formula & symmetry & case & theory & remark & result \\
\hline
CoSe & R3m & - & SOGGA & - & density of states within about 0.4 eV of the Fermi level 0.894 states/eV per atom \\
YGe & Pnma & Sb substituting for Ge, 1 in 16 & r²SCAN+SOC & - & density of states within about 0.4 eV of the Fermi level 0.439 states/eV per atom \\
IrPt$_5$Pd$_4$Si$_5$ & C2 & far configuration & HSE06 & - & density of states within about 0.4 eV of the Fermi level 0.250 states/eV per atom \\
BaIr2Sn2 & Cmme & Rh substituting for Ir (4-fold site), 1 in 12 & optB88-vdW & - & density of states within about 0.4 eV of the Fermi level 0.623 states/eV per atom \\
TaNb$_2$MoC$_2$ & P3m1 & Si incorporated on the C sublattice (next to 6 Nb), 1 out of 8 & AM05 & - & density of states within about 0.4 eV of the Fermi level 0.435 states/eV per atom \\
Zr$_2$Si & I4/mcm & La incorporated on the Zr sublattice, 1 out of 16 & PBEsol & - & density of states within about 0.4 eV of the Fermi level 0.680 states/eV per atom \\
CsCl-type YbZn & - & Al incorporated on the Zn sublattice, 1 out of 16 & LDA & doubtful & density of states within about 0.4 eV of the Fermi level 0.528 states/eV per atom \\
HfZr$_2$PtAu$_2$Al$_3$ & Amm2 & - & PBEsol & - & density of states within about 0.4 eV of the Fermi level 0.426 states/eV per atom; shear modulus (Hill average) 74.28 GPa; Young's modulus (Hill average) 192.2 GPa; Poisson's ratio (Hill average) 0.294 \\
YPd$_3$Al$_2$ & P6$_3$/mmc & neutral interstitial C, calculated in a cell of 36 atoms & r²SCAN & - & density of states within about 0.4 eV of the Fermi level 0.406 states/eV per atom \\
Ca2Zn4InGa3 & P-4m2 & - & r²SCAN+D3(BJ) & - & density of states within about 0.4 eV of the Fermi level 0.313 states/eV per atom \\
Mg$_2$Al$_3$B$_{10}$ & P6/mmm & P incorporated on the B sublattice (site 2 of 3), doped with 2.5% phosphorus & r²SCAN+D4 & - & density of states within about 0.4 eV of the Fermi level 0.091 states/eV per atom \\
ScMn$_6$Sn$_6$ & P6/mmm & Ge incorporated on the Sn sublattice (site 3 of 3), 1 out of 18 & r²SCAN & - & density of states within about 0.4 eV of the Fermi level 0.681 states/eV per atom; spin polarisation near the Fermi level -43.40 %; net spin moment of the cell 60.03 μB; largest spin moment on one atom 3.713 μB \\